DFT results

Within DFT-r2SCAN, Zr₄GeN₂S (P-6m2) is found to have a minimum Zr–N interatomic distance of 2.28 Å, a minimum Zr–S interatomic distance of 2.66 Å and a minimum Zr–Ge interatomic distance of 2.84 Å.
ScMgRhGa (F-43m) was studied in DFT-r2SCAN, where its minimum Mg–Rh interatomic distance equals 2.79 Å, its minimum Sc–Ga interatomic distance equals 2.79 Å and its minimum Sc–Rh interatomic distance equals 2.79 Å.
Within DFT-r2SCAN, V₅TcSi₂ (P-4m2) is found to have a smallest vanadium–vanadium separation d_min of 2.32 Å, a minimum V–Tc interatomic distance of 2.36 Å and a minimum V–Si interatomic distance of 2.60 Å.
Within DFT-r2SCAN, LaPdAg (P-62m) is found to have a minimum Pd–Ag interatomic distance of 2.78 Å and a minimum La–Pd interatomic distance of 3.05 Å.
PuMg₂Bi₂ (P-3m1) was studied in r2SCAN+rVV10, where its minimum Mg–Bi interatomic distance equals 2.90 Å and its minimum Pu–Bi interatomic distance equals 3.31 Å.
CrFe₂Rh₃ (Cmmm) was studied in DFT-r2SCAN, where its minimum Fe–Rh interatomic distance equals 2.54 Å and its minimum Cr–Rh interatomic distance equals 2.64 Å.
Within DFT-r2SCAN, WCr₃Ni₁₂ (P4/mmm) is found to have a minimum Cr–Ni interatomic distance of 2.47 Å, a smallest nickel–nickel separation d_min of 2.49 Å and a minimum W–Ni interatomic distance of 2.51 Å.
Within DFT-r2SCAN, Sr₂AgIn₅ (Cmcm) is found to have a minimum Ag–In interatomic distance of 2.72 Å, a smallest indium–indium separation d_min of 2.93 Å and a minimum Sr–In interatomic distance of 3.43 Å.
Within r2SCAN+rVV10, ordered Cs₁.₅Na₀.₅Sb (C2/c) is found to have a smallest antimony–antimony separation d_min of 2.95 Å, a minimum Na–Sb interatomic distance of 3.20 Å, a smallest cesium–cesium separation d_min of 3.61 Å and a minimum Cs–Sb interatomic distance of 3.78 Å.
LaNiCuGa₂ (P4/nmm) was studied in DFT-r2SCAN, where its minimum Ni–Ga interatomic distance equals 2.40 Å, its minimum Cu–Ga interatomic distance equals 2.50 Å and its minimum La–Ni interatomic distance equals 3.21 Å.
Within r2SCAN+rVV10, CuHTe (P-1) is found to have a smallest hydrogen–hydrogen separation d_min of 0.75 Å and a minimum Cu–Te interatomic distance of 2.59 Å.
La₅Au₂Ga (I4/mcm) was studied in DFT-r2SCAN, where its smallest gold–gold separation d_min equals 3.13 Å, its minimum La–Au interatomic distance equals 3.17 Å and its minimum La–Ga interatomic distance equals 3.37 Å.
Zr₄Ti₂C₃Sb₃ (C2/c) was studied in DFT-r2SCAN, where its minimum Ti–C interatomic distance equals 2.19 Å, its minimum Zr–C interatomic distance equals 2.31 Å and its minimum Ti–Sb interatomic distance equals 2.97 Å.
Pt₂CoGe (Fmmm) was studied in DFT-r2SCAN, where its minimum Co–Ge interatomic distance equals 2.41 Å and its minimum Pt–Ge interatomic distance equals 2.52 Å.
Within DFT-r2SCAN, La11Au4Al9 (Cmmm) is found to have a smallest aluminum–aluminum separation d_min of 2.87 Å, a minimum Au–Al interatomic distance of 2.93 Å, a minimum La–Au interatomic distance of 3.06 Å and a minimum La–Al interatomic distance of 3.31 Å.
Cu₃MgCr₈Se₁₆ (R3m) was studied in DFT-r2SCAN, where its minimum Cu–Se interatomic distance equals 2.37 Å, its minimum Mg–Se interatomic distance equals 2.50 Å and its minimum Cr–Se interatomic distance equals 2.51 Å.
Within DFT-r2SCAN, Sc₅Sn₂ (C2/c) is found to have a minimum Sc–Sn interatomic distance of 3.00 Å.
NaAgPdSe₂ (Cmc2₁) was studied in DFT-r2SCAN, where its minimum Pd–Se interatomic distance equals 2.48 Å, its minimum Ag–Se interatomic distance equals 2.70 Å and its minimum Na–Se interatomic distance equals 3.00 Å.
Within DFT-r2SCAN, Ba₁₀CaY₄Cu₁₅O₃₅ (P-1) is found to have a minimum Cu–O interatomic distance of 1.85 Å, a minimum Y–O interatomic distance of 2.36 Å, a minimum Ca–O interatomic distance of 2.45 Å and a minimum Ba–O interatomic distance of 2.72 Å.
Within DFT-r2SCAN, La2CrIr3P4 (P-4m2) is found to have a minimum Ir–P interatomic distance of 2.36 Å, a minimum Cr–P interatomic distance of 2.49 Å and a minimum La–P interatomic distance of 3.14 Å.
Within r2SCAN+U, YMgFe₂O₆ (P1) is found to have a minimum Fe–O interatomic distance of 1.84 Å, a minimum Mg–O interatomic distance of 2.05 Å and a minimum Y–O interatomic distance of 2.23 Å.
MnAu₅Zn₆ (Immm) was studied in DFT-r2SCAN, where its minimum Au–Zn interatomic distance equals 2.69 Å and its minimum Mn–Zn interatomic distance equals 2.79 Å.
Within DFT-r2SCAN, Ti₄Mn₃Ga (Pmmm) is found to have a minimum Ti–Mn interatomic distance of 2.53 Å and a minimum Ti–Ga interatomic distance of 2.69 Å.
Sc3ZnAl3Ge2 (P-62m) was studied in DFT-r2SCAN, where its minimum Zn–Al interatomic distance equals 2.58 Å, its minimum Al–Ge interatomic distance equals 2.62 Å and its minimum Sc–Zn interatomic distance equals 2.72 Å.